DFT results

According to WC, ZrSiGe<sub>2</sub>O<sub>8</sub> in P2/m, No. 10 (remark: doubtful: it includes the strain energy of another functional's geometry) has an energy of mixing from ZrGe3O8 and ZrSi3O8 in the P2/m structure of 8.427 meV/atom.